Calculated properties

ZB indium phosphide, +3% (001) biaxial strain by r²SCAN -> elastic strain energy 12.69 meV atom⁻¹, half-trace of the in-plane stress tensor (compression negative) 2.557 GPa
ordered Sn0.5Ge0.5O2 [#65], under uniaxial strain of -1.5% in the [001] direction by PET-MAD-S 1.6 (machine-learned potential) -> elastic strain energy 2.686 meV atom⁻¹, longitudinal stress in uniaxial tension (+) or compression (−) -5.467 GPa
InGaPAs [Pm], -3% biaxial strain in the (100) plane by PBEsol -> elastic strain energy 21.22 meV atom⁻¹, half-trace of the in-plane stress tensor (compression negative) -4.828 GPa
Sn (tin) [#194], +0.8% (11-20) biaxial strain by GFN1-xTB (tight binding) -> elastic strain energy 1.228 meV atom⁻¹, half-trace of the in-plane stress tensor (compression negative) 0.695 GPa
ReO3-type tungsten(VI) oxide, under uniaxial strain of -1% in the [001] direction by PBEsol -> elastic strain energy 3.040 meV atom⁻¹, longitudinal stress in uniaxial tension (+) or compression (−) -6.756 GPa
Ge3Si5 [Pmm2], +1.5% biaxial strain in the (001) plane by SevenNet-0 (machine-learned potential) -> elastic strain energy 3.627 meV atom⁻¹, half-trace of the in-plane stress tensor (compression negative) 1.784 GPa
Hf4ZrC2N3 [#44], +3% (001) biaxial strain by PET-OMat-S (machine-learned potential) -> elastic strain energy 32.40 meV atom⁻¹, half-trace of the in-plane stress tensor (compression negative) 13.91 GPa
BaSrTi2O6 [Pm], +1.6% biaxial strain in the (100) plane by PBEsol -> elastic strain energy 3.893 meV atom⁻¹, half-trace of the in-plane stress tensor (compression negative) 3.396 GPa
MgCdHf2O6 [#146], +3.38% shear deformation between [0001] and [11-20] by PET-OMAD-S (machine-learned potential) -> elastic strain energy 2.156 meV atom⁻¹, shearing stress 1.679 GPa
HfZrTi2O8 [Pm], +1.5% uniaxial strain along [010] by MACE-MPA-0 (machine-learned potential) -> elastic strain energy 0.891 meV atom⁻¹, longitudinal stress in uniaxial tension (+) or compression (−) 1.630 GPa
LiNbO3 (lithium niobate) [#12], +1% (001) biaxial strain by PBE -> elastic strain energy 1.350 meV atom⁻¹, half-trace of the in-plane stress tensor (compression negative) 1.958 GPa
InGa4AsSb4 [R3m], +1% biaxial strain in the (11-20) plane by PET-MAD-S 1.6 (machine-learned potential) -> elastic strain energy 1.755 meV atom⁻¹, half-trace of the in-plane stress tensor (compression negative) 0.982 GPa